tetragonal LiBaN (P4₂/mmc) was studied in r2SCAN, where its net spin moment equals 0.0 μB per atom.